Computed values

plasma-free ALD of Ru metal on Ru(10-11) with bis(cyclopentadienyl)ruthenium(II) and O3, doses: 10 Pa for 2 s then 100 Pa for 10 s, with 5 s purges by a mean-field microkinetic model on RPBE//rev-vdW-DF2 (worse than guessing on published processes) (remark: this model missed its lab check; the model has no sink for the precursor's carbon, so any that stays limits growth; saturation is unsure, as dense layers rebuild the surface; etching; that may be false, as this functional puts deposition too far uphill; etching may be this functional's error) → net Ru gain per ALD cycle at a substrate temperature of 400 °C -0.50 atoms/nm²